Computed values

According to HSE06+SOC, holes in orthorhombic-I ZrO2 has a S (900 K, doping 1e+18 cm⁻³) of 853 μV/K, a S (900 K, doping 1e+19 cm⁻³) of 654 μV/K, a S (900 K, doping 1e+20 cm⁻³) of 457 μV/K and a S (900 K, doping 1e+21 cm⁻³) of 263 μV/K.

According to HSE06+SOC, electrons in Ba2HfZrS6 [Fm-3m, No. 225] has a S (900 K, doping 1e+18 cm⁻³) of -638 μV/K, a S (900 K, doping 1e+19 cm⁻³) of -444 μV/K, a S (900 K, doping 1e+20 cm⁻³) of -254 μV/K and a S (900 K, doping 1e+21 cm⁻³) of -92 μV/K.